Calculated properties

Be₂Zn₂SeS₃ (C2) by PET-OMAD-S (machine-learned potential) (remark: without LO-TO splitting) => ω_max(Γ) 555 cm⁻¹
TiWSi (I4mm) by r2SCAN => density of states N(E) averaged over approximately E_F ± 0.2 eV 0.422 states/eV per atom, mean Fermi velocity ⟨v_F⟩ 3.911 10⁵ m/s, ħω_p (directional average) 3.655 eV, ab-plane unscreened plasma frequency 3.410 eV, c-axis Drude plasma frequency 4.100 eV, (ρλ)_avg over directions 17.30 10⁻¹⁶ Ω m²